First-principles data

At the LDA level, HfRhNiCu (Pmmm) shows a ΔH_f of -0.59 eV/atom.
At the r²SCAN level, MoAlB MAB phase (Cmcm) shows an average DOS within approximately ±0.2 eV of the Fermi level of 0.215 states/eV per atom, an unscreened plasma energy averaged over polarisation directions of 3.140 eV and a product of resistivity and electron mean free path, averaged over directions of 23.60 10⁻¹⁶ Ω m².
According to BLYP, Ca2VO3 (Immm) has a largest local spin magnetic moment μ_spin of 2.398 μB.
According to LDA, Al2GeTe (I-42d) (+1.5% shear strain between [100] and [001]) has an E_strain of 0.696 meV/atom and a τ of 0.570 GPa.
According to r²SCAN, AuB (P4/nmm) (at the lattice parameters of IrB) (remark: doubtful) has a Fermi velocity averaged over the Fermi surface of 6.477 10⁵ m/s.
According to HSE06, BaZrV2O8 (P-3m1) has a ΔH_f of -3.01 eV/atom.
At the GGA-PBEsol level, MgCdZn2Se4 (P-42m) shows a lowest ω_opt(Γ) (< 0 if imaginary) of 51.68 1/cm.
At the GGA-PBEsol level, AlB2P2As (I-4m2) (remark: doubtful) shows an average high-frequency dielectric constant of 10.44 and a mean long-wavelength refractive index of 3.230.
At the r²SCAN level, Cd2GeSiAs4 (I-4) (at 6 GPa) shows a lowest ω_opt(Γ) (< 0 if imaginary) of 37.08 1/cm.
At the vdW-DF3-opt1 level, TiMoZnAl (Pmmm) (at the lattice parameters of TiMoAuAl) shows an average DOS within approximately ±0.2 eV of the Fermi level of 0.552 states/eV per atom and a Fermi velocity averaged over the Fermi surface of 4.069 10⁵ m/s.
According to LDA, CaGaAlSe4 (Cmcm) has a m_e* of 0.44 m₀.
According to HSE06, Au2InBi2Sb (P-4m2) has a volume of 27.0 Å³/atom.
According to PET-OMAD-S (machine-learned potential), Cu2HfS3 (C2/m) has a polycrystalline shear modulus in the Voigt-Reuss-Hill approximation of 22.29 GPa, a modulus of elasticity (Hill average) of 59.15 GPa, a Poisson's ratio from the Hill-averaged bulk and shear moduli of 0.327, a longitudinal acoustic velocity (polycrystalline average) of 3.734 km s⁻¹, a polycrystalline shear wave velocity of 1.892 km s⁻¹ and a Debye temperature derived from elastic moduli of 241.6 K.
According to r²SCAN, Ti4TaC4 (I4/m) (remark: without LO-TO splitting) has a highest optical phonon frequency at Γ of 678 1/cm.
At the HSE06 level, Zn2CdHgS3Se (Pm) shows a calculated energy band gap of 1.53 eV.
At the vdW-DF2 level, Ca2Zn3S4Se (I-4m2) shows a ΔH_f of -1.36 eV/atom.